First-principles data

formula	space group	system	method	remark	Fermi contact term for ⁶⁹Ga [MHz]	dipolar hyperfine coupling T(⁶⁹Ga) (A∥ = A_iso + 2T) [MHz]
beta-gallium oxide	-	F_O-Li_Ga pair, charge +1, spin 1, on the Ga site with 4 O at a mean 1.84 Å and the O site with 3 Ga at a mean 1.91 Å, about Cs symmetry, nucleus: Ga with 4 O at 1.82 to 1.89 Å, 1.89 Å from the atom with the most spin, mean of 2 alike	r²SCAN on HSE06 geometries	the isotropic part lacks core polarization; in a test radical the isotropic part was over 25% off the all-electron value	-40.2	0.68
wurtzite GaN	P63mc	Ge on Ga's site next to a vacancy of N, charge +1, spin 1/2, about C3v symmetry, nucleus: Ga with 4 N at 1.94 to 1.97 Å, 3.23 Å from the atom with the most spin, mean of 3 alike	DD-PBE0 on HSE06 geometries	the isotropic part lacks core polarization	35.4	3.77